Computed values

At the r²SCAN+rVV10 level, Im-3m Na(111) on P63/mmc Ti3Al(0001), fit 2 shows a work of separation (WoS) of 1.27 J m-2, a minimum interfacial distance of 3.03 Å and a contact potential difference Φ(Na) − Φ(Ti3Al) of -1.73 eV.